wurtzite GaP (space group P63mc) by AFQMC on cohesion (with the RPA's size correction) → AFQMC cohesive energy 3.75 eV per atom, fraction of the cohesive energy due to electron correlation 45.7 %; vs experimental value: GaP (sphalerite, F-43m): cohesive energy 3.69 eV per atom (298 K, atomization enthalpy, mass spectroscopy)
orthorhombic TiV2O4 (space group Imma), start: HSE06 by DFT (HSE06) → HSE06 band gap before the G0W0 quasiparticle correction 1.99 eV
rhombohedral Ba2Sr(AsO4)2 (space group R-3m) by diffusion Monte Carlo on cohesion (with LDA's fixed nodes) → atomisation energy per atom calculated with diffusion QMC 5.14 eV per atom
hexagonal Fe3GaGe2 (space group P6/mmm), j: 0.4, double counting: fixed, bands: pbesol, kelvin: 600 by PBEsol+DMFT at 600 K with J = 0.4 eV and a fixed double counting → spectral weight on magnetic ions normalised to the total at the poorer edge of the DMFT energy gap, assigned 0 if there is no gap or a broad band sets it 0.00 %
tetragonal Nb5Cu4Si4 (space group I4/m) by r2SCAN → bulk elastic modulus 194 GPa
monoclinic Mg2Si2SbP3 (space group C2) by HSE06 → calculated minimum direct band gap 1.61 eV
tetragonal Fe4Ni (100) (space group I4/m) by r2SCAN → E_surf 2.5 J/m²
ferroelectric LiTaO3 (space group R3c) by r2SCAN → ε∞ (r2SCAN) 4.62; vs experimental value: electronic permittivity 4.527 (single crystal, along c, 300 K, polarized infrared reflectivity)